First-principles data

[r2SCAN] Cu2 Ga3 Y1 [P6/mmm, No. 191]: perceptual lightness L* = 83, CIELAB a* = 1, CIELAB yellow-blue coordinate b* = 5, CIELAB chroma C* = 5
[r2SCAN] Hg2 In1 Li8 [R-3m, No. 166]: perceptual lightness L* = 93, CIELAB a* = -12, CIELAB yellow-blue coordinate b* = 34, CIELAB chroma C* = 36